Calculated properties

At the r²SCAN+U level, Ca2IrMnO6 in C2/m, #12 shows a number of 3d electrons per manganese atom in filled states of 4.9, a mean energy of the filled manganese 3d states measured from the Fermi level of -4.83 eV, a number of 5d electrons per iridium atom in filled states of 6.5, a mean energy of the filled iridium 5d states measured from the Fermi level of -4.35 eV, a number of 2p electrons per oxygen atom in filled states of 5.1 and a mean energy of the filled oxygen 2p states measured from the Fermi level of -4.10 eV.

At the HSE06 level, C10H6BrN3S in P-1 shows a theoretical direct band gap of 3.29 eV and a bandgap calculated with spin–orbit coupling (SOC) of 3.22 eV.